DFT results

| compound | space group | functional | heat of formation [eV atom⁻¹] |
|---|---|---|---|
| Fe3Ti5O12 | P1 | r2SCAN+U | -2.7 |